Simulation summary

slab model of the orthorhombic Pca21 HfO2 (100) surface (free-standing, 12 cation layers), polar c axis, bare surfaces by PBEsol on r2SCAN+rVV10 geometries (remark: not checked against measurements) -> surface energy (mean of both faces) 1.64 J/m^2, ΔE_tot w.r.t. the bulk P21/c phase 275.2 meV per cation, energy of the parent bulk crystal relative to the bulk monoclinic (P21/c) phase 60.0 meV per cation, magnitude of the vacuum-level offset between the two faces 0.00 eV